Calculated properties

MnCo3Ge (R3m) was studied in r2SCAN, where its volume equals 11.8 Å³/atom.
Within r2SCAN, BaMn₂N₂ (C2/c) is found to have a volume of 14.9 Å³/atom.
CuGaO₃ (R3c) was studied in r2SCAN, where its volume equals 9.5 Å³/atom.
Within r2SCAN, IrAg (R3̄m) is found to have a volume of 15.5 Å³/atom.
Ru4B (Pbcm) was studied in r2SCAN, where its volume equals 12.2 Å³/atom.
La₂FeRh₄B₄ (Fmmm) was studied in PBEsol, where its volume equals 13.4 Å³/atom.
HfTa2W4 (C2/m) was studied in r2SCAN, where its volume equals 17.0 Å³/atom.
Within r2SCAN, Ga₅Ge₃ (C2/m) is found to have a volume of 21.5 Å³/atom.